{"formula": "Rb2SnPbAsBi", "sg": "Pm", "xc": "DFT (r2SCAN)", "total energy with respect to the P3m1 configuration with 0% unlike-atom pairs [meV atom⁻¹]": 0.612}